First-principles data

With BEEF-vdW on rev-vdW-DF2 geometries, we obtain for an ordered monolayer of the carboxylic acid C7H6O2 (R-COOH → RCOO* + ½ H2, R = phenyl) on bare Ti(0001) substrate (3.37 × 10¹⁴ molecules/cm², 1 per cell) (remark: not checked against measurements; r2SCAN+rVV10's magnetism here may be an artefact) a WF of the uncoated surface of 4.53 eV.
With optB88-vdW on rev-vdW-DF2 geometries, we obtain for an ordered monolayer of the phosphonic acid C18H39O3P (R-PO(OH)2 → RPO3* + H2, R = octadecyl) on bare Rh(111) substrate (4.6 × 10¹⁴ molecules/cm², 2 per cell) (remark: not checked against measurements; noisy by about 0.05 eV) a WF of the uncoated surface of 5.46 eV.
With rev-vdW-DF2, we obtain for an ordered monolayer of the phosphonic acid C12H27O3P (R-PO(OH)2 → RPO3* + H2, R = dodecyl) on bare Al(111) substrate (4.84 × 10¹⁴ molecules/cm², 1 per cell) (remark: not checked against measurements) a WF of the uncoated surface of 4.32 eV.
With optB88-vdW on rev-vdW-DF2 geometries, we obtain for an ordered monolayer of the thiol C10H5F17S (R-SH → RS* + ½ H2, R = 1H,1H,2H,2H-perfluorodecyl) on bare (100)-oriented TiC surface (3.06 × 10¹⁴ molecules/cm², 2 per cell) (remark: not checked against measurements; noisy by about 0.05 eV) a WF of the uncoated surface of 4.70 eV.